First-principles data

Formula & Space group & Case & Method & Density of states N(E) averaged over approximately E$_{F}$ ± 0.2 eV [states/eV per atom] \\
\hline
(100) La$_{4}$RuIr surface & Cmmm, #65 & 18.8 Å thin film & r²SCAN & 0.647 \\